Within DFT (PBE), the (010) surface of TiRe (Cmmm) (18.2 Å film) is found to have an average distance from each atom to its closest neighbor of 2.652 Å, a film thickness (nucleus to nucleus) of 16.14 Å and a shortest interatomic distance d<sub>min</sub> of 2.625 Å. Within rev-vdW-DF2, the point defect Sn<sub>Hf</sub> (site 2 of 2) in Hf<sub>2</sub>ZrTaSe<sub>8</sub> (P2/m, monoclinic) (1 in 4) (remark: doubtful: it includes the strain energy of another functional's geometry) is found to have a substitution energy of 3.95 eV. thortveitite-type cadmium pyrovanadate was studied in r2SCAN+rVV10, where its ΔH<sub>f</sub> equals -2.19 eV per atom. Within HSE06@PBE, 4H-SiC (P63mc) is found to have a theoretical lowest direct bandgap of 4.413 eV. When SiC (3C, F-43m) is measured, the smallest direct gap is 6.0 eV (298 K).